Q: What does RPBE//r2SCAN+rVV10 give for the etch reaction 1/2 Ga2O3(s) + 3 HCl(g) + pyridine(g) → GaCl3(py)(g) + 1.5 H2O(g) (py = pyridine) of bulk Ga2O3 in C2/m (remark: only r2SCAN+rVV10 has a lab check's verdict)?
A: The overall reaction energy per removed atom is -2.06 eV.

Task: estimate the transition-state theory on rev-vdW-DF2//r2SCAN+rVV10 result for tricarbonyl(trimethylenemethane)ruthenium adsorbed on a full inhibitor layer of aniline (bound by aniline → C6H6N* + H*; 1.4 per nm²) on dried amorphous SiO2, with strained, exposed Si and 1.4 free OH per nm² (1.45 nm² cell, gas at 10 Pa) (remark: not checked against measurements; one patch of a glass that a learned potential made; the slab has a lower form; with estimated vibrations).
Answer: lg θ_eq for molecular adsorption at 250 °C, with no reactions considered -8.6

Task: estimate the HSE06 result for substitutional F at the O site in amorphous InGaZnO₄ quenched at 3 K/ps (at an O site originally bonded to Zn at 2.02 Å, In at 2.07 Å, Zn at 2.10 Å, In at 2.12 Å) (remark: a learned potential made the glass; not checked against measurements; one site in one model; the ion has left its site, so it's more like an interstitial near a neutral vacancy).
Answer: (+1/−1) charge transition level below the CBM -0.72 eV

Task: estimate the r2SCAN-D4//ωB97X-D3(BJ) result for the gas-phase ion-pair formation e⁻ + AlMe2(acac) → AlMe2⁺ + acac⁻ + e⁻ (acac: acetylacetonato) (remark: not checked against measurements).
Answer: thermodynamic threshold energy at 0 K 9.34 eV